Calculated properties

With r²SCAN+U, we obtain for the (021) surface of MnSc2TeO8 in Cmmm (ending in half a plane of TeO2 over O, from the bulk band edges) an ionisation energy of 6.08 eV.
Calculations on S on O's site in CaZnOS in P63mc with r²SCAN with HSE06 band edges yield a charge-state transition level (0/+) referenced to the VBM of 0.30 eV and a charge-state transition level (0/+) under the CBM of 3.74 eV.
Calculations on the (001) face of pseudobrookite-type MgTi<sub>2</sub>O<sub>5</sub> (terminated by MgO over O, from the bulk band edges) with HSE06 yield an ionisation energy of 6.31 eV.
With r2SCAN, we obtain for C on Si's site next to Ti on Si's site in β-Si3N4 in P63/m (remark: some electrons of C_Si–Ti_Si(-4) may be the host's own; C_Si–Ti_Si(-4) may not be converged) an association energy ((C<sub>Si</sub>–Ti<sub>Si</sub>)<sup>4-</sup> formed from C<sub>Si</sub><sup>2-</sup> + Ti<sub>Si</sub><sup>2-</sup>, positive if bound) of 0.12 eV.
With r²SCAN+rVV10, we obtain for a self-trapped electron polaron in Cd<sub>4</sub>TeSe<sub>3</sub> in P-43m (remark: no self-trapped carrier was found) a trapping energy of 0.00 eV.
Calculations on the (001) surface of La3Si2 in P4/mbm (ending in half a plane of La over LaSi2) with r2SCAN yield a surface formation energy of 1.07 J/m2.
With r2SCAN, we obtain for a randomly mixed alloy of Ti<sub>x</sub>Fe<sub>1−x</sub>B (x = 0.75) in Pnma a site-averaged size of the atomic-sphere spin moment on titanium of 0.07 μ_B and a site-averaged size of the atomic-sphere spin moment on iron of 2.24 μ_B.
With r2SCAN, we obtain for the (10-14) face of NaNbS<sub>2</sub> in P6<sub>3</sub>/mmc (terminated by S over S, from the bulk band edges) an ionisation energy of 3.36 eV.
Calculations on the (010) surface of marcasite-type RuTe2 in Pnnm (ending in Te over Ru) with r2SCAN yield a vacuum work function of 4.68 eV.
With HSE06, we obtain for the (Nb<sub>Zr</sub> + O<sub>i</sub>) complex in monoclinic ZrO<sub>2</sub> an association energy ((Nb<sub>Zr</sub>–O<sub>i</sub>)<sup>2+</sup> formed from Nb<sub>Zr</sub><sup>+</sup> + O<sub>i</sub><sup>+</sup>, positive if bound) of -0.12 eV, an association energy ((Nb<sub>Zr</sub>–O<sub>i</sub>)<sup>-</sup> formed from Nb<sub>Zr</sub><sup>+</sup> + O<sub>i</sub><sup>2-</sup>, positive if bound) of 0.52 eV and an association energy ((Nb<sub>Zr</sub>–O<sub>i</sub>)<sup>2-</sup> formed from Nb<sub>Zr</sub><sup>0</sup> + O<sub>i</sub><sup>2-</sup>, positive if bound) of 0.10 eV.
Calculations on the (001) face of CaBiCuSe<sub>3</sub> in P2<sub>1</sub>/m (terminated by Se over BiSe) with r²SCAN+rVV10 yield an out-of-plane displacement of outer selenium atoms (positive away from the slab centre) of 0.00 Å.
Calculations on Mg<sub>Sc</sub> in ScSb<sub>3</sub>Te<sub>6</sub> in R-3m with r²SCAN+rVV10 with HSE06 band edges yield a charge-state transition level (−/0) referenced to the VBM of 0.00 eV and a charge-state transition level (−/0) under the CBM of 0.98 eV.